reaction Ti(N(CH3)2)2Cl2* → Ti(N(CH3)2)Cl2* + N(CH3)2* on Si-terminated C54-TiSi2(111) precovered with 17.6 Ti per nm², lateral cell area: 1.36 nm² by r2SCAN+rVV10//rev-vdW-DF2 (remark: the same calculation in rev-vdW-DF2 missed its lab check on clean surfaces' barriers; the program warned about an electronic state; an adsorbed state may be short-lived; it may split as it lands) → forward barrier Ea,fwd, referenced to the adsorbed reactant 0.27 eV
clean InN(000-1)-2×2 with In adatoms, reaction HCl(g) → Cl* + H* (dissociative adsorption; Cl goes to the In adatom and H to the N rest atom) at an adatom and the nearest rest atom (bare In and bare N), 1.30 nm² cell by r2SCAN+rVV10 → Cl-In internuclear distance across the new bond in the optimized product structure 2.34 Å, H-N internuclear distance across the new bond in the optimized product structure 1.02 Å
monoclinic HfO₂, Zr-for-Hf substitution neighboring an Y-for-Hf substitution, charge 0, spin 1/2, about C1 symmetry, nucleus: O with 2 Hf at 2.14 to 2.16 Å and 1 Y at 2.37 Å, with the most spin by HSE → ¹⁷O hyperfine coupling (Axx + Ayy + Azz)/3 -44.0 MHz, anisotropic part b of the ¹⁷O hyperfine interaction (A∥ = a_iso + 2b) -118 MHz, ¹⁷O quadrupole coupling constant -14.3 MHz, asymmetry parameter η 0.29, net unpaired spin inside the atomic Voronoi polyhedron 0.798 electrons, PAW-sphere s spin population of the atom 0.011 electrons
zircon-type ZrSiO₄, N-for-O substitution, total magnetic moment 1 μB for q = +4 and 2 μB for q = +3 by DD-r2SCAN (remark: it has rearranged away from the named sites; the same atoms are lower as another defect; one charge is never the lowest (negative U); from an extrapolated curve; such values missed their lab check) → E_rel (q = +4, from the q = +3 geometry) 4.40 eV
amorphous oxide of In and Ga in the atomic ratio 2:1, In atom (bonded to 7 O at 2.15 to 2.60 Å), quenched structure 5, no defects by HSE06 on r2SCAN geometries (remark: such values missed their lab check, which had only other elements; a learned potential made the glass) → ¹¹⁵In quadrupolar coupling constant C_Q 214 MHz
(CH₃)₂NNH₂ adsorbed on Mo(110) with a precoverage of 2.9 (CH₃)₃CN nm⁻², lateral cell area: 1.75 nm² by optB88-vdW//rev-vdW-DF2 (remark: the same calculation in rev-vdW-DF2 missed its lab check on clean surfaces) → chemisorption or physisorption energy (negative if bound) -0.62 eV
alpha-Al₂O₃ (#167), H in an interstitial position neighboring a Zn-for-Al substitution, total magnetic moment 2 μB for q = +2 and 1 μB for q = +1 by r²SCAN (remark: it has rearranged away from the named sites; one charge would lose its carrier to a band; this method missed its lab check) → (2+/+) charge transition level above the VBM -0.50 eV, (2+/+) charge transition level below the CBM 7.65 eV
a Si dangling bond (backed by three O) near the interface of SiO2 on Si0.75Ge0.25(001) strained to Si, 3.6 Å into the amorphous SiO2 from interface 2, total charge 0, reaction: Si• + HCl → Si-Cl + H by HISS (remark: one path at one site in one model; an end point may not be fully relaxed; not checked against measurements) → ΔE(∞), reactants and products each at infinite separation -0.46 eV
gaseous Cr(CO)4(SMe2)⁺, doublet, cation of: tetracarbonyl(dimethyl sulfide)chromium by ωB97M-V//ωB97X-D3(BJ) (remark: a ground state's spin is unsure) → electronic energy of the S = 3/2 state relative to the S = 1/2 state -0.05 eV
interstitial H near the interface of ZrO2/SiO2 on Si(001), 0.4 Å into the amorphous ZrO2 from interface 2, the first interface of SiO2 with ZrO2, bonded to 1 O at charge +1, bonded to 2 Zr at charge -1 by r²SCAN (remark: one site in one model; includes a wider rearrangement of the stack; its depth differs with its charge; the same calculation in HSE06 missed its lab check) → Et − Ev (+1/-1), Si 0.29 eV
CH₃CCH on Al-terminated ZrAl₃(110) with the ZrAl₃-type (D0₂₃) structure by detailed balance with unit sticking on r2SCAN+rVV10//rev-vdW-DF2 (remark: the same calculation in rev-vdW-DF2 missed its lab check on binding energies) → log10 of the desorption rate constant in s⁻¹ at 200 °C -9.7, log10 of the desorption rate constant in s⁻¹ at 300 °C -5.0, log10 of the desorption rate constant in s⁻¹ at 400 °C -1.7
amorphous phase of In-Ga-Zn-O with 1:2:1 cation stoichiometry, O atom (neighbours Ga at 1.82 Å (which has 4 O), Ga at 1.94 Å (5 O), In at 2.05 Å (5 O)), quenched sample no. 7, free of defects, convolved with a 1 eV broadening function, energies calibrated on the observed peak of ZnO by r2SCAN with a full core hole (remark: not checked against measurements; a learned potential made the glass) → X-ray absorption cross-section σ at O K-edge peak 1 of 3 0.96 Mb, O K-edge XANES peak height (absolute cross section, 2nd of 3 peaks) 0.88 Mb, O K-edge XAS peak height (absolute cross section, 3rd of 3 peaks) 0.56 Mb
the gas-phase protolysis SiH3N(CH3)2 + CH3C(O)OH → SiH2(N(CH3)2)(OC(CH3)(O)) + H2 by transition-state theory with Eckart tunneling on ωB97M-V//ωB97X-D3(BJ) (remark: this method missed its lab check on rates) → log10(k∞/cm³ molecule⁻¹ s⁻¹) at 100 °C -26.1, log10(k∞/cm³ molecule⁻¹ s⁻¹) at 200 °C -23.9, log10(k∞/cm³ molecule⁻¹ s⁻¹) at 300 °C -22.5, log10(k∞/cm³ molecule⁻¹ s⁻¹) at 400 °C -21.4
Co (#194), step edge parallel to [1̄21̄0] between (101̄0) terraces, monolayer-high step on the unreconstructed (404̄1) vicinal surface, 15.8 Å wide terraces with closely spaced top two planes, PBEsol minimum-energy edge termination with 8-fold coordinated Co as its least coordinated atom by r2SCAN+rVV10 on rescaled PBEsol geometries (remark: this method missed its lab check) → E_step per period along the step 325 meV, ledge energy per unit length 131.8 meV/Å
β-Si₃N₄, C-for-Si substitution neighboring a B-for-Si substitution, total magnetic moment 1 μB for q = -2 and 0 μB for q = -3 by DD-r2SCAN + one-dimensional multiphonon theory with HSE06 coupling (remark: the pair isn't bound at some charges; one vibration describes it poorly; the repulsion is overstated; such values missed their lab check badly, and real capture can be far faster) → direct nonradiative multiphonon electron capture cross section at T = 300 K, initial charge state -2 1.4e-21 cm²
O on N's site with added H near the interface of Al2O3 on GaN(0001), in the GaN, 0.9 Å away from interface 1 with Al₂O₃, gallium face (0001) by r²SCAN (remark: one site in one model; not checked against measurements) → H dissociation energy to an interstitial site 5.1 Å into GaN, EF at EV of GaN (positive if bound) 0.83 eV, hydrogen binding energy (> 0 if bound) relative to the interstitial 5.1 Å within GaN, EF at mid-gap of GaN 0.83 eV, binding energy of H (positive for bound) referenced to the H interstitial 5.1 Å deep in GaN, EF at the conduction-band minimum of GaN 1.32 eV